First-principles data

Compound; Case; Functional; Remark; avg. in-plane stress (tensile +, compressive −) [GPa]
perovskite-phase SrTiO3 with Ca occupying 4 of the Sr sites in 8 formula units; one quasi-random cell, (001) film at -1% biaxial strain, space group Pm; r²SCAN+rVV10; "not checked against measurements; for one orientation of the dopants"; -2.5